DFT results

HSE06@PBE predicts that the (010) surface of GaAl2As3 (space group Imm2) (12.1 Å film) has a VBM depth below vacuum of 5.54 eV.
DFT-PBE gives GaAl4P5 (space group I-4m2) a c13 of 59.48 GPa, a c33 of 124.8 GPa, a c44 of 61.34 GPa, a ν (Hill average) of 0.254, a Vickers hardness HV from an empirical formula of 7.234 GPa and an isotropic aggregate VP of 7.412 km/s.
HSE06@PBE gives the rutile SnO2 (100) surface (space group P4_2/mnm) (7.2 Å slab) an electron affinity (EA) of 6.37 eV. When SnO2 (P42/mnm) is measured, the electron affinity is 4.9 eV.
DFT-PBEsol predicts that a neutral O vacancy (3-fold site) in Cu2CdSnO4 (space group P312) (24-atom cell) (remark: doubtful: the average over energy may be far from the value at the Fermi level itself, and can even change the other way) has a N(E) within ~0.4 eV of EF of 0.166 states/eV per atom.
rSCAN gives a neutral Ca vacancy in Li2CaSiO4 (space group I-42m) (32-atom cell) a total magnetic moment per cell of 2 μ_B and a maximum site-projected spin moment of 0.276 μ_B.
DFT-PBE predicts that the (001) surface of rock-salt VC (space group Fm-3m) (18.8 Å film) has a N(E) within ~0.2 eV of EF of 0.569 states/eV per atom.
DFT (r2SCAN) predicts that Ca4BiSbO (space group Cmcm) has an electron band mass of 0.24 m0.
PET-OMAD-S (machine-learned potential) predicts that a neutral Ga-on-Cu antisite defect in LaCuGa3 (space group I4mm) (25 atoms per supercell, pure elements as reference) has an E_f of 0.12 eV.